Relaxed structures from a DFT study of the aqueous cleavage of the Ta-N bond of TaO(OH)2-NHTaO(OH)2 (a cluster model of the oxidised surface of a nitride of Ta) by H3PO4; 3 further explicit waters

They can include metastable forms and fragments. Learned potentials proposed many of the starting structures.

An intermediate (14 H, 1 N, 13 O, 1 P and 2 Ta atoms, singlet), relaxed in B3LYP-D4 in a continuum of water:
31
pbc="F F F"
O 0.975 0.416 -3.726
Ta 0.428 -0.718 -2.29
O 0.335 -2.372 -3.293
O 2.235 -1.231 -1.567
N 0.784 0.811 -0.713
Ta 0.959 0.65 1.529
O 1.999 -0.883 1.054
O 2.542 1.74 1.74
O 0.672 0.21 3.393
O -3.256 -0.542 2.318
P -2.452 0.195 1.158
O -3.108 -0.179 -0.126
O -2.521 1.729 1.484
O -0.966 -0.218 1.252
O -0.279 -2.088 -0.595
O -1.401 -0.223 -2.174
O -0.094 2.393 1.503
H 0.332 -3.29 -2.988
H 2.594 -2.07 -1.893
H 0.105 1.553 -0.902
H -1.572 2.146 1.501
H -0.082 -0.276 3.76
H -2.944 -0.346 3.22
H 0.156 3.156 0.964
H 0.42 1.059 -4.195
H -0.618 -1.561 0.167
H 2.226 -1.121 0.113
H -2.082 -0.194 -1.447
H 1.694 1.215 -0.968
H 2.491 2.684 1.951
H 0.427 -2.647 -0.232

An intermediate (14 H, 1 N, 13 O, 1 P and 2 Ta atoms, singlet), relaxed in B3LYP-D4 in a continuum of water:
31
pbc="F F F"
O -1.33 -1.825 0.936
Ta 0.66 -1.756 0.475
O 1.243 -0.549 1.69
O -0.167 -3.219 -1.224
N -0.181 -0.232 -0.94
Ta 0.131 1.958 -1.105
O 1.292 1.499 -2.553
O 1.82 1.56 0.297
O -1.399 2.291 -2.208
O -2.388 2.648 2.55
P -1.62 1.554 1.91
O -0.981 1.958 0.552
O -0.441 1.081 2.848
O -2.544 0.31 1.635
O 2.213 -1.769 -0.706
O 0.955 -3.429 1.44
O 0.75 3.765 -0.888
H 0.205 0.418 2.439
H -1.132 -3.214 -1.338
H 0.013 -0.6 -1.876
H 1.709 0.767 0.91
H -2.273 2.551 -1.878
H 2.272 -2.123 -1.605
H 0.66 -4.295 1.121
H -1.588 -2.556 1.517
H 2.109 2.305 0.848
H 1.691 0.7 -2.924
H 1.38 4.228 -0.318
H -1.199 -0.305 -0.841
H -2.068 -0.559 1.355
H 0.205 -3.161 -2.119

The products' complex (14 H, 1 N, 13 O, 1 P and 2 Ta atoms, singlet), relaxed in B3LYP-D4 in a continuum of water:
31
pbc="F F F"
O -0.344 1.491 2.396
Ta -0.227 -0.418 2.465
O -0.539 -1.341 4.148
O 0.709 -1.191 1.144
N 1.826 0.029 3.444
Ta -1.285 -0.253 -2.201
O 0.361 0.449 -3.536
O -2.364 -1.008 -0.864
O -1.528 -1.519 -3.615
O 2.049 0.692 -0.323
P 1.003 1.818 -0.786
O 0.775 2.808 0.322
O 1.504 2.329 -2.114
O -0.352 1.026 -1.027
O 0.27 -1.666 -1.425
O -2.028 -0.822 1.712
O -2.486 1.065 -2.923
H -0.211 -2.234 4.332
H 1.664 0.028 0.303
H 2.347 -0.824 3.669
H -2.274 -0.949 0.141
H -0.987 -1.786 -4.372
H 0.449 -1.553 -0.443
H 0.943 -0.186 -3.984
H 0.063 2.03 1.658
H 2.426 0.584 2.826
H -2.736 1.876 -2.453
H -2.829 -0.58 2.202
H 1.738 0.555 4.318
H 0.929 1.189 -3.147
H 1.134 -1.638 -1.867

The reactants' complex (14 H, 1 N, 13 O, 1 P and 2 Ta atoms, singlet), relaxed in B3LYP-D4 in a continuum of water:
31
pbc="F F F"
O -1.328 -1.985 1.91
Ta -1.866 -0.127 1.502
O -1.611 -0.921 -0.537
O -1.7 0.583 3.263
N 0.403 0.333 1.318
Ta 1.85 -1.023 0.462
O 2.545 0.893 -0.301
O 0.977 -1.66 -0.957
O 3.712 -1.519 0.325
O 0.633 0.059 -3.029
P -0.056 1.429 -2.588
O -1.466 1.181 -2.115
O -0.191 2.198 -3.983
O 0.849 2.188 -1.649
O -2.153 1.481 0.494
O -3.755 -0.563 1.576
O 1.4 -2.177 1.936
H -1.626 -0.203 -1.237
H -1.044 1.099 3.753
H 0.721 0.517 2.276
H 0.647 2.538 -4.34
H 4.455 -1.114 0.799
H 0.794 -0.58 -2.28
H 1.881 1.457 -0.863
H -0.772 -1.417 -0.712
H -1.492 -2.727 1.309
H 3.386 0.862 -0.786
H -4.087 -1.394 1.949
H 0.419 1.248 0.859
H 0.432 -2.27 2.112
H -1.956 1.615 -0.464
